{"formula": "rock salt-type Al₀.₆₇Sc₀.₃₃N:La (4.17% of cations)", "case": "fully relaxed Al₃₀Sc₁₆La₂N₄₈ supercell, one special quasi-random structure", "xc": "LDA", "remark": "the same calculation in r2SCAN+rVV10 missed its lab check", "energy above the wurtzite phase [meV per formula unit]": 118.8}
{"formula": "magnesium and hafnium co-doped AlN, hexagonal BN-like polymorph with planarity enforced, 16.7% and 16.7% of cation sites respectively", "case": "fully relaxed Al₃₂Mg₈Hf₈N₄₈ supercell, one special quasi-random structure", "xc": "HSE06 on r2SCAN+rVV10 geometries", "remark": "not checked against measurements", "energy above the wurtzite phase [meV per formula unit]": 91.8}